F-covered amorphous HfO2 (6.7 F atoms/nm²), top Hf atom (originally bonded to 5 F and 1 O), 1.19 nm² surface cell | r²SCAN+rVV10 (remark: one patch of a glass that a learned potential made; the surface is metastable, as it has a lower form) | Bader charge on Hf 2.81 e | shortest hafnium–surface bond length 1.96 Å
Si-I, Mn interstitial (Mn(i)), charge +2, spin 5/2, about Td symmetry, nucleus: Mn with 10 Si at 2.48 to 2.77 Å, part of the defect and with the most spin | r²SCAN on HSE06 geometries (remark: not checked against measurements) | e²Qq/h (⁵⁵Mn) 0.00 MHz
AlH3F adsorbed on the (110) facet of Al3Ta with Al as the terminating layer | rev-vdW-DF2 (remark: this method missed its lab check; some starts fell apart, so it may be short-lived) | ΔEf (vs. Al(s), HF(g), H2(g)) -2.48 eV
4H-SiC, P-C pair (P(C)–C(i)), 4H polytype, charge -1, on the C site with 4 Si at 1.88 to 1.90 Å, atom: C with 1 C at 1.47 Å and 3 Si at 1.70 to 1.93 Å, part of the defect | HSE06 ΔSCF on r²SCAN geometries (remark: such values missed their lab check) | C 1s core-level binding energy shift relative to the average over C sites in the perfect crystal -2.39 eV
a-InGaZnO4 model prepared by cooling at 3 K/ps, O atom (bonded to 2 Ga and 1 Zn; 3.92 Å from the defect) at an O vacancy holding one H (charge +1; as H on metal; the missing O was bonded to 2 In and 1 Zn; nearest metals Zn at 2.1 Å, In at 2.1 Å, In at 2.1 Å, Ga at 3.0 Å and Zn at 3.5 Å) | r2SCAN (remark: not checked against measurements; a learned potential made the glass; without the cell's charged background, about 0.2 eV higher per unit of positive charge; with the core hole its sign may differ) | initial-state chemical shift of the O 1s binding energy from its mean in the defect-free film -0.20 eV | initial-state O 1s core-level binding energy shift relative to the same atom in the defect-free structure 0.14 eV
the aqueous equilibrium [Cu(H2O)4]⁺ + C2H4NO2⁻ ⇌ [Cu(C2H4NO2)(H2O)] + 3 H2O, ligand, in any protonation state: glycinate | r²SCAN-D4/SMD//B3LYP-D4 with no outer waters (remark: the same calculation in ωB97M-V/SMD missed its lab check; the method's mean absolute error on like measurements is 8.8 log units) | log K for binding at 25 °C 13.1
perovskite CaTiO3 with 1 Sc and 1 Nb both substituting for Ti per 8 formula units, lowest-energy configuration found, zero stress, space group P1, pseudocubic axes with a ≤ b ≤ c | LDA (remark: not checked against measurements) | a-axis length 3.786 Å | b 3.803 Å | c-axis length 3.803 Å | V/f.u. 54.74 Å³ | average cation–anion–cation bond angle between linked octahedra 151.4 deg | largest absolute difference between a cell angle and 90° 1.5 deg
polar orthorhombic (Pca21) HfO2 with Ce on 9.38% of the cation sites, stress-free, one quasi-random Hf29Ce3O64 cell, single domain, axis 1 the long one and 3 along the polarization as counted from fluorite | LDA (remark: not checked against measurements) | elastic stiffness constant C11 405 GPa | elastic stiffness constant C22 406 GPa | elastic stiffness constant C33 394 GPa | elastic stiffness constant C23 146 GPa | elastic stiffness constant C13 139 GPa | elastic stiffness constant C12 169 GPa
gas-phase reaction SbH2(NEtMe) → SbH3 + MeN=CHMe | transition-state theory on PBE0-D3(BJ) (remark: not checked against measurements) | log10 of the first-order rate coefficient at the high-pressure limit, in s⁻¹, at 200 °C -14.6 | log10 of the first-order rate coefficient at the high-pressure limit, in s⁻¹, at 300 °C -9.7 | log10 of the first-order rate coefficient at the high-pressure limit, in s⁻¹, at 400 °C -6.2
second intermediate in Si–O bond cleavage of SiF3-OSi(OH)F2 (SiO2 cluster model) by H3PO4 in water, 3 further explicit waters, etchant at 1 mol/L, associative path; at this point: adduct | B3LYP-D4/C-PCM | length of the Si–O bond to the leaving group 1.730 Å
beta-Si3N4 in P63/m, C on N's site next to P on Si's site, charge -1, spin 1/2, on the N site with 3 Si at a mean 1.74 Å, about Cs symmetry, nucleus: Si with 4 N at 1.68 to 1.74 Å, 3.0 Å from the atom with the most spin, mean of 2 alike | HSE06 (remark: this charge is never the stable one) | spin density integrated over the atom's Voronoi cell 0.044 electrons | atomic s spin population ρs (PAW sphere) 0.009 electrons | atomic p spin population ρp (PAW sphere) 0.016 electrons | d contribution to the site's PAW-sphere spin magnetisation 0.008 electrons
substitutional defect Bi_S in an unsupported 1T-SnS2 sheet one monolayer thick | r²SCAN+rVV10 + spin-orbit coupling (remark: the same atoms are lower as another defect; such values missed their lab check) | (+2/+1) level relative to the valence band maximum 0.09 eV | (+2/+1) level's depth below the conduction band minimum 1.86 eV | (+2/+1) charge transition level relative to the vacuum level -7.02 eV
RuAl (CsCl prototype), Σ5 (310)[001] symmetric tilt grain boundary, interstitial F, 1 solute atom per 0.84 nm² | PBEsol (remark: not checked against measurements) | minimum segregation energy over all sites, referenced to an interstitial site in bulk RuAl (negative = attractive) -2.66 eV
Si–O bond cleavage in Si(OSiH3)2(OH)-OSiH3 (SiO2 cluster model) by HF with HCl in aqueous solution, extra explicit H2O: 3, etchant: 1 mol/L, preassociated, mechanism: associative | r²SCAN-D4/SMD//B3LYP-D4 (remark: this method missed its lab check) | Gibbs free energy barrier at 25 °C (largest rise from the reactants or any preceding minimum) 61.6 kJ mol⁻¹ | lg(k/s⁻¹) per bond from Eyring theory at 25 °C and c(preassociated etchant) = 1 mol/L 2.0
uncovered (111) face of rhodium, surface Rh atom (bonded to 9 Rh, and to Cl and Al of the adsorbate; 0.1 Å above the adsorbate-free surface's top heavy atom) beside reacted AlMe2Cl (split into CH3AlCl (on Rh) and CH3 (on Rh)), coverage 1.01 × 10¹⁴ cm⁻² | PBEsol ΔSCF on r²SCAN+rVV10 geometries (remark: its lab check passed, but had no case like this; other products may be lower) | Rh 3d5/2 XPS peak position on a Fermi-referenced binding-energy scale calibrated with one measured line 306.99 eV | ΔBE(Rh 3d5/2) vs. the substrate peak -0.23 eV
single gas-phase pair of neutral H and In atoms, for the lowest state found, signed by the polarity of the indium end | scalar-relativistic r²SCAN | dipole moment μ at an interatomic distance of 0.6 Å -0.19 D | dipole moment μ at an interatomic distance of 0.7 Å -0.33 D | dipole moment μ at an interatomic distance of 0.8 Å -0.42 D | dipole moment μ at an interatomic distance of 0.9 Å -2.15 D | dipole moment μ at an interatomic distance of 1 Å -2.20 D | dipole moment μ at an interatomic distance of 1.1 Å -2.09 D
amorphous In-Ga-Zn oxide (In:Ga:Zn = 3:1:2), 96 O atoms, defect-free, quenched sample 2 | r²SCAN with semicore states (remark: such values missed their lab check; a learned potential made the glass) | mean absolute C_Q(¹⁷O) (all sites) 3.21 MHz | mean absolute value of C_Q (e²qQ/h) for ¹⁷O at the 32 sites bound to 3 metal centres 4.53 MHz | mean absolute value of C_Q (e²qQ/h) for ¹⁷O at the 64 sites bound to 4 metal centres 2.55 MHz
one Bi atom on defect-free freestanding single-layer GaS, relaxed adsorption geometry | r²SCAN+rVV10 | electrons lost by Bi according to Bader charge analysis 0.06 e | μ_Bi (Hirshfeld) 2.75 μ_B | total spin magnetic moment 3 μ_B | distance of closest approach between Bi and S atoms 3.81 Å
diamond-cubic Ge in Fd-3m, interstitial Au, in the lowest form on its migration path | PBEsol (remark: the same calculation in r2SCAN missed its lab check) | relaxation volume ΔV_rel of the +1 charge state, Fermi energy at the valence band edge 23.2 Å³ | relaxation volume of the defect with charge +1, electron chemical potential at the CBM 30.2 Å³
gaseous SiH2(tBu), name: (tert-butyl)dihydridosilicon | binary-encounter-Bethe (BEB) theory on Hartree-Fock orbitals with an ωB97M-V threshold (remark: not checked against measurements) | ionization rate constant Kiz for Maxwellian electrons at Te = 2 eV 5.4e-16 m³/s | ionization rate constant Kiz for Maxwellian electrons at Te = 3 eV 3.5e-15 m³/s | ionization rate constant Kiz for Maxwellian electrons at Te = 5 eV 2.1e-14 m³/s | ionization rate constant Kiz for Maxwellian electrons at Te = 10 eV 1e-13 m³/s
zinc-blende ZnSe in F-43m, Sb on Se's site | DD-RSH-CAM (remark: a charge may not be stable; this method missed its lab check on levels) | PL FWHM (300 K, electron capture, initial charge 0) 0.38 eV
the reaction MoO2Cl2* + B* → MoO2Cl* + BCl* on Mo(321) | harmonic transition-state theory on optB88-vdW//rev-vdW-DF2 (remark: the same calculation in rev-vdW-DF2 missed its lab check on barriers; only an estimate, as no saddle converged) | log10 k_fwd (s⁻¹ per site, unit coverages) at 200 °C 0.6 | log10 k_fwd (s⁻¹ per site, unit coverages) at 300 °C 2.9 | log10 k_fwd (s⁻¹ per site, unit coverages) at 400 °C 4.5 | lg(k_rev/s⁻¹) at 300 °C, site-normalised, unit coverages 3.5
initially clean W(110) after adsorption of 1.2 O atoms per nm², 0.85 nm² surface cell | r²SCAN+rVV10 (remark: this method missed its lab check on level shifts) | E_vac − EF 4.94 eV | Φ(modified) − Φ(unmodified) 0.00 eV
non-crystalline Ga-Zn oxide of metal composition Ga:Zn = 2:1, O atom (bonded to 2 Ga and 1 Zn; 3.12 Å from the defect) at an O vacancy holding one H (charge +1; as H on metal; the missing O was bonded to 3 Ga; nearest metals Ga at 1.8 Å, Ga at 2.0 Å, Ga at 2.3 Å, Ga at 3.3 Å and Zn at 3.4 Å) | LAK on r²SCAN geometries (remark: such values missed their lab check; a learned potential made the glass) | oxygen-17 quadrupolar coupling C_Q 5.43 MHz